Computed values

Formula, Symmetry, Case, Theory, Remark, Result
interstitial O at the Σ7 (321)[-111] symmetric tilt grain boundary in CsCl-type NiAl, -, 3.26 solute atoms per nm², r2SCAN, the solute changed the boundary's structure, "shortest O-Al distance 1.83 Å; shortest O-Ni distance 1.92 Å; Bader charge of the O solute -1.72 e; expansion normal to the boundary, relative to the clean one 0.33 Å"
Mo(cyclo[C(CHCH3)CHCHCHCH]) adspecies on the (110) surface of molybdenum, -, -, rev-vdW-DF2, -, shortest bond from adsorbate Mo to surface Mo 2.40 Å; shortest bond from adsorbate C to surface Mo 2.15 Å; longest C-C bond length within the adsorbate 1.52 Å; Mo-C bond length within the adsorbate 2.50 Å
alpha-GeSe, Pnma, interstitial Ru, r2SCAN+rVV10 with HSE06 band edges, a lower state may be missing; a charge may not be stable, zero phonon line (hole capture at charge -1) 0.76 eV
3C-SiC, -, "Pd_i defect, μ_i = μ_i(pure element) for every species", rev-vdW-DF2 with HSE06 band edges, a lower state may be missing; not checked against measurements, formation energy with Fermi level in mid gap 7.53 eV; most stable charge with Fermi level in mid gap 0.00 e
α-quartz SiO2, -, "Hf_Si defect, charge 0, atom: O with 1 Si at 1.61 Å and 1 Hf at 1.92 Å, 1.9 Å from the defect", PBEsol ΔSCF on r2SCAN geometries, such values missed their lab check; r2SCAN's shift here is over 25% off that measured for like bonds, core-level O 1s binding-energy shift (relative to the perfect crystal) -0.91 eV
amorphous Ga-Zn oxide (Ga:Zn = 1:1), -, "O atom (bonded to 2 Ga and 1 Zn at 1.81 to 1.96 Å), defect-free, quenched sample 2", r2SCAN, such values missed their lab check; a learned potential made the glass, quadrupole coupling C_Q of ¹⁷O 5.06 MHz; field-gradient asymmetry η 0.43
hexagonal La2O3, P-3m1, "interstitial Na diffusion, path: the lowest for long-range travel within one plane, charge +1", HSE06, not checked against measurements, migration barrier 1.53 eV; migration volume (positive if pressure raises the barrier) 16.2 Å³; slope of the migration barrier with tensile biaxial strain in the (001) plane 96 meV/%; slope of the migration barrier with tensile strain under uniaxial stress along [100] (minimum over orientations) -17 meV/%; slope of the migration barrier with tensile strain under uniaxial stress along [100] (maximum over orientations) 33 meV/%
gaseous Ir(OAc), -, name: (acetato)iridium, ωB97M-V//ωB97X-D3(BJ), "a ground state's spin is unsure; not a one-electron transition, so may not be a spectrum's first strong band", change in the cation's energy on relaxing from the neutral's geometry -0.62 eV
beta-Si3N4, -, "P_N defect, charge +1, spin 1/2, on the N site with 3 Si at a mean 1.73 Å, about C3h symmetry, nucleus: Si with 4 N at 1.73 to 1.76 Å, 3.38 Å from the atom with the most spin, mean of 6 alike", HSE06, this charge is never the stable one; the isotropic part lacks core polarization, isotropic ²⁹Si hyperfine coupling a 2.84 MHz; axial ²⁹Si hyperfine coupling b (A∥ = a + 2b) -0.51 MHz
amorphous indium gallium zinc oxide with an atomic ratio of In:Ga:Zn = 10:1:1, -, "In atom (bonded to 6 O; 2.82 Å from the defect) at interstitial H (charge +1; as a hydroxyl; nearest metals Zn at 2.2 Å, In at 2.6 Å, In at 2.7 Å, In at 2.8 Å and In at 2.9 Å)", r2SCAN, "such values missed their lab check, which had only other elements; a learned potential made the glass", quadrupole coupling C_Q of ¹¹⁵In -254 MHz; field-gradient asymmetry η 0.63
the gas-phase dissociation LaCl3(OH2)⁺ → LaCl2(OH2)⁺ + Cl, -, -, ωB97M-V//ωB97X-D3(BJ), not checked against measurements, dissociation energy at 0 K 1.04 eV
gas-phase reaction HfI4 + Si(OCH3)(OSiH3)3 → Hf(CH3O)I3 + SiI(OSiH3)3, -, second reactant: a molecular model of a methoxy group; surface modeled: silica, ωB97X-D3(BJ), -, reaction entropy at 298 K and 1 bar 11.6 J/(mol K); zero-point contribution to the reaction enthalpy -1.9 kJ/mol
gaseous Ru(cod)(CO)3, -, "name: tricarbonyl(1,5-cyclooctadiene)ruthenium", ωB97M-V without VV10//ωB97X-D3(BJ), -, dipole moment 3.03 D
amorphous In-Ga-Zn oxide (In:Ga:Zn = 1:1:2), -, "O atom (bonded to 1 In and 2 Zn; 2.94 Å from the defect) at interstitial H (charge -1; as H on metal; nearest metals Zn at 1.7 Å, Zn at 1.9 Å, In at 2.2 Å, Zn at 2.7 Å and Ga at 3.5 Å)", r2SCAN, such values missed their lab check; a learned potential made the glass; usually not the lowest form at this charge, quadrupole coupling C_Q of ¹⁷O 4.73 MHz; field-gradient asymmetry η 0.38
CH3O(ads) → CH3(ads) + O(ads) on the Ru(0001) surface, -, -, rev-vdW-DF2, not checked against measurements, reaction energy (each species adsorbed separately) -1.00 eV
Si, -, "Al_Si defect, most stable configuration of each charge state", DD-r2SCAN, -, "relaxation volume (charge -1, Fermi level at the valence band top) 5.4 Å³; relaxation volume (charge -1, Fermi level at the conduction band bottom) 8.1 Å³; slope of the formation energy with tensile biaxial strain in the (001) plane (charge -1, Fermi level at the valence band top) -42 meV/%; slope of the formation energy with tensile strain under uniaxial stress along [110] (charge -1, Fermi level at the valence band top) -20 meV/%"